First-principles data

Si0.5Ge0.5(100)-(2×1), with one H on each dimer atom, then modified (H replaced by Cl: 6.5 per nm²), recoil ejection of SiCl from the surface, kick along the outward normal to the group SiCl as a whole, which has 3 Si-Ge bonds to the surface and whose Si lies 2.03 Å below the highest atom, 1.22 nm² cell at 0 K, one trajectory after a recoil of 7.543 eV; r2SCAN molecular dynamics; magnetic moment summed over the atomic spheres of the SiCl at 12.48 fs: 0.00 Bohr magnetons; magnetic moment summed over the atomic spheres of the SiCl at 24.47 fs: 0.00 Bohr magnetons; magnetic moment summed over the atomic spheres of the SiCl at 38.27 fs: 0.21 Bohr magnetons; magnetic moment summed over the atomic spheres of the SiCl at 59.07 fs: 0.11 Bohr magnetons; magnetic moment summed over the atomic spheres of the SiCl at 79.01 fs: 0.08 Bohr magnetons; magnetic moment summed over the atomic spheres of the SiCl at 101.24 fs: 0.13 Bohr magnetons